DFT results

compound & space group & system & functional & remark & result \\
\hline
clean m-ZrO$_{2}$(-111) & - & surface O atom (bonded to 2 Zr, and to Si of the adsorbate; 0.1 Å above the adsorbate-free surface's top heavy atom) beside intact adsorbed SiF4, coverage 0.75 per nm² & r2SCAN on r2SCAN+rVV10 geometries & at best metastable, as a reacted form is lower & ground-state q$_{Bader}$(O) -1.48 e; Bader charge on O in the core-hole state, including the charge of the hole -0.86 e \\
monoclinic hafnia & - & substitutional Si impurity at the Hf site paired with a substitutional Zr impurity at the Hf site (SiHf–ZrHf), charge 0 & r²SCAN & - & Bader partial charge q on one oxygen atom lying 3.0 Å from the defect center -1.31 e; O QTAIM charge (single atom, 3.1 Å from the defect centre, lower-valued of 2 site types there) -1.36 e; net Bader charge of one oxygen atom located 3.1 Å from the center of the defect, for the higher-valued of 2 kinds of site there -1.29 e; Bader partial charge q on one hafnium atom lying 3.1 Å from the defect center 2.66 e; Bader partial charge q on one oxygen atom lying 3.2 Å from the defect center -1.35 e; Bader partial charge q on one oxygen atom lying 3.3 Å from the defect center -1.50 e \\
alpha-Al2O3 & R-3c & Ca on Al's site next to Hf on Al's site, charge 0, atom: O with 2 Al at 1.84 to 1.86 Å, 1 Hf at 2.06 Å and 1 Ca at 2.36 Å, 2.1 Å from the defect & r²SCAN & - & O Bader charge q (ground state) -1.53 e; change in O Bader charge relative to the perfect crystal 0.14 e \\
α-cristobalite SiO$_{2}$(101) with 4.9 Si-H groups per nm² & - & O atom (in C2H5O2; bonded to H and C; donating an H bond to O) of reacted acetic acid (turned into C2H5O2 (with H from the slab, on Si)), coverage 0.61 per nm² & r2SCAN on r2SCAN+rVV10 geometries & other products may be lower & ground-state q$_{Bader}$(O) -1.21 e; Bader charge on O in the core-hole state, including the charge of the hole -0.73 e; gain in QTAIM electron population of the adsorbate due to the core hole (exaggerates the charge transfer) 0.10 \\